r²SCAN gives a Zn atom (bonded to 4 O; 2.86 Å from the defect) at an O vacancy holding two H (charge +2; as one H on metal and a hydroxyl; the missing O was bonded to 1 Ga and 3 Zn; nearest metals Zn at 1.8 Å, Zn at 1.9 Å, Ga at 2.2 Å, Zn at 2.9 Å and Ga at 3.3 Å) in amorphous In-Ga-Zn oxide (In:Ga:Zn = 1:3:2) (remark: not checked against measurements; a learned potential made the glass; without the cell's charged background, about 0.2 eV higher per unit of positive charge; with the core hole its sign may differ) a Zn 1s binding energy shift in the initial-state approximation, relative to the Zn mean in the pristine film of -0.06 eV and an initial-state Zn 1s core-level binding energy shift relative to the same atom in the defect-free structure of 0.04 eV. r²SCAN predicts that a Zn atom (neighbours O at 1.89, 1.92, 2.06 and 2.48 Å; nearest metal Ga at 2.90 Å; 3.07 Å from the defect) at an O vacancy (charge +2; the missing O was bonded to 1 Ga and 3 Zn; nearest metals Ga at 2.2 Å, Zn at 2.7 Å, Zn at 2.8 Å, Zn at 2.8 Å and Zn at 3.1 Å) in a-GaZnO (Ga:Zn = 1:1) (remark: not checked against measurements; a learned potential made the glass; includes a lasting rearrangement of the glass; without the cell's charged background, about 0.2 eV higher per unit of positive charge; with the core hole its sign may differ) has a Zn 1s binding energy shift in the initial-state approximation, relative to the Zn mean in the pristine film of 0.62 eV and an initial-state Zn 1s core-level binding energy shift relative to the same atom in the defect-free structure of 0.59 eV. r²SCAN gives a Zn atom (bonded to 4 O; 2.40 Å from the defect) at interstitial H (charge -1; as a hydroxyl; nearest metals Zn at 2.4 Å, Zn at 2.4 Å, Zn at 2.4 Å, Zn at 2.6 Å and Zn at 2.7 Å) in a-InZnO (In:Zn = 1:5) (remark: not checked against measurements; a learned potential made the glass; metals trap two of the electrons, and in HSE06 such forms are almost never as stable as charge +1; includes a lasting rearrangement of the glass; without the cell's charged background, about 0.2 eV higher per unit of positive charge; with the core hole its sign may differ) a Zn 1s binding energy shift in the initial-state approximation, relative to the Zn mean in the pristine film of 0.10 eV and an initial-state Zn 1s core-level binding energy shift relative to the same atom in the defect-free structure of 0.26 eV. r²SCAN gives a Zn atom (bonded to 4 O; 2.86 Å from the defect) at interstitial H (charge -1; as H on metal; nearest metals Zn at 1.7 Å, Zn at 2.0 Å, Zn at 2.4 Å, Zn at 2.5 Å and Zn at 2.9 Å) in a-GaZnO (Ga:Zn = 1:5) (remark: not checked against measurements; a learned potential made the glass; usually not the lowest form at this charge; without the cell's charged background, about 0.2 eV higher per unit of positive charge; with the core hole its sign may differ) a Zn 1s binding energy shift in the initial-state approximation, relative to the Zn mean in the pristine film of 0.03 eV and an initial-state Zn 1s core-level binding energy shift relative to the same atom in the defect-free structure of 0.03 eV.